With r2SCAN shifted to the HSE06 gap, we obtain for Pr2MgIrO6 in P21/c a n (λ = 589 nm, E at 20° to c) of 0.49, a refractive index for 589 nm light polarised parallel to the b-axis of 0.73 and an index of refraction at 16° to the a-axis for a wavelength of 589 nm of 1.26.
With r2SCAN+U+rVV10 shifted to the HSE06 gap, we obtain for CaMn₃Cl₈ in No. 166 an index of refraction at 589 nm for light polarized perpendicular to the c-axis of 1.82 and a nc(589 nm) of 1.78.
With r2SCAN+rVV10 shifted to the HSE06 gap, we obtain for C₄H₁₀CuN₁₂ in No. 14 a n (λ = 589 nm, E at 21° to c) of 1.61, a refractive index for 589 nm light polarised parallel to the b-axis of 1.85 and an index of refraction at 22° to the a-axis for a wavelength of 589 nm of 1.86.
Calculations on Cm(OH)₂Br in No. 11 with r2SCAN shifted to the HSE06 gap yield a refractive index n at 589 nm for polarisation normal to (100) of 1.93, a refractive index for 589 nm light polarised parallel to the b-axis of 1.96 and a nc(589 nm) of 1.98.
Calculations on C19H12N2O2S in P-1 with r2SCAN+rVV10 shifted to the HSE06 gap yield an index of refraction at 26° to the a-axis for a wavelength of 589 nm of 1.64, a refractive index at 589 nm for light polarized at 17° to b of 2.30 and a n (λ = 589 nm, E at 32° to c) of 3.00.
Calculations on TlZnCrF6 in P312 with r2SCAN+U shifted to the HSE06 gap yield an index of refraction at 589 nm for light polarized perpendicular to the c-axis of 1.59 and a nc(589 nm) of 1.58.
With r2SCAN+U shifted to the HSE06 gap, we obtain for Li₃MnAsO₆ in No. 5 a RI (λ = 589 nm, ⊥ ab plane) of 1.94, a refractive index for 589 nm light polarised parallel to the b-axis of 2.13 and an index of refraction along a at a wavelength of 589 nm of 2.14.
With r2SCAN+rVV10 shifted to the HSE06 gap, we obtain for RbLi₂As in No. 59 an index of refraction along a at a wavelength of 589 nm of 2.55, a refractive index for 589 nm light polarised parallel to the b-axis of 2.77 and a nc(589 nm) of 2.89.